Computed values

| Compound | Space group | Case | Method | Result |
|---|---|---|---|---|
| La2Au2Ga | P4/mbm | Lu substituting for La, 1 in 12 | r2SCAN+SOC | density of states N(E) averaged over approximately EF ± 0.4 eV 0.643 states/eV per atom |
| C5V2Zr3 | C2/m, No. 12 | neutral Zr antisite on the vanadium site, 30-atom supercell | GGA-PBEsol | density of states N(E) averaged over approximately EF ± 0.4 eV 0.362 states/eV per atom |
| Ag2Al | P2/m, No. 10 | - | OFR2 | density of states N(E) averaged over approximately EF ± 0.4 eV 0.264 states/eV per atom |
| Magnéli phase O9Ti5 | - | As substitutional on O (site 8 of 9), substitution level 1/18 | r²SCAN | density of states N(E) averaged over approximately EF ± 0.4 eV 0.379 states/eV per atom; largest local spin magnetic moment μ_spin 0.409 Bohr magnetons |